Computed values

* VGe2 (P6222): DFT (r2SCAN) ΔEf -0.13 eV per atom